{"formula": "Nb2NiPt", "sg": "P2/m", "xc": "MS2", "average DOS within approximately ±0.2 eV of the Fermi level [states/eV per atom]": 0.953}
{"formula": "tetragonal BaSrCo₄P₈", "sg": "P4/mmm, #123", "case": "(001) in-plane biaxial strain of +1%", "xc": "DFT-PBEsol", "optical reflectance for 589 nm light [%]": 44.34, "real refractive index (589 nm)": 3.020, "extinction coefficient k at 589 nm": 2.354, "real refractive index (193 nm)": 2.099, "extinction coefficient k at 193 nm": 1.817}